DFT results

* Ba2 O6 Pb1 Sn1 (P4/mmm, tetragonal): DFT (LDA) DOS within ~0.2 eV of E<sub>F</sub> 0.219 states/eV per atom